Q: What does DFT-PBEsol give for pyrite-type RuS2 in Pa-3, No. 205 (+0.75% biaxial strain in the (001) plane)?
A: The total energy per atom referenced to zero strain is 2.439 meV atom⁻¹ and the average in-plane stress (tensile positive) is 3.620 GPa.

Q: What does DFT-PBEsol give for a sheet of SnO (+1% uniaxial strain in its plane, at right angles to a shortest lattice vector) (remark: doubtful)?
A: The b lattice parameter is 3.808 Å.

Q: What does DFT (LDA) give for LuSe in P63/mmc?
A: The density of states at the Fermi level is 0.708 states/eV per atom and the mean magnitude of the group velocity on the Fermi surface is 4.206 10⁵ m/s.

Q: What does PET-MAD-S 1.6 (machine-learned potential) give for CsCl-type LiAu in Pm-3m, No. 221?
A: The mean atomic volume is 15.0 Å3/atom.